Calculated properties

At the r2SCAN meta-GGA level, the (0001) surface plane of rhombohedral Al₅La₉S₂₁ [R3, rhombohedral] shows a surface energy of 0.8 J/m².
At the r2SCAN meta-GGA level, the (010) surface plane of orthorhombic Ag₃B₅O₉ [P2₁2₁2₁, orthorhombic] shows a surface energy of 0.6 J/m².